Computed values

Crystal	Symmetry	Case	Functional	Remark	Axial ⁹¹Zr hyperfine coupling b (A∥ = a + 2b) [MHz]
monoclinic ZrO2	P21/c	Hg on Zr's site, charge -1, spin 1/2, about C1 symmetry, nucleus: Zr with 7 O at 2.01 to 2.33 Å, 4.67 Å from the atom with the most spin	DD-PBE0 on HSE06 geometries	this charge is never the stable one; the isotropic part lacks core polarization	-2.82
ordered Hf0.5Zr0.5O2	Pc	complex of a W-for-Hf substitution and a La-for-Hf substitution, polar orthorhombic phase, Hf and Zr in alternate (001) planes, charge -1, spin 1, about C1 symmetry, nucleus: Zr with 7 O at 2.03 to 2.26 Å, 3.45 Å from the atom with the most spin	PBEsol on HSE06 geometries	hardly checked against measurements for such a metal; the isotropic part lacks core polarization	-0.29